Simulation summary

Compound & Symmetry & Theory & Average volume per atom [A^3/atom] \\
\hline
monoclinic Ba3ZnIn & No. 14 & r²SCAN & 44.5 \\